Computed values

According to GGA-PBEsol, the band of the umbrella of CH3 bonded to Si (3 modes per cell) at the reacting site before the step O-SiMe3* + SiH(NMe2)3 → O-SiH(NMe2)2* + SiMe3(NMe2) (earlier: SiMe3(NMe2) binds at O-H and loses NMe2 as HNMe2) on α-cristobalite SiO2(101) with 4.9 single silanols per nm² (1.6 nm² cell) (remark: not checked against measurements; rough, from few k-points) has an infrared intensity (per cell, summed over both in-plane directions) of 97 km/mol.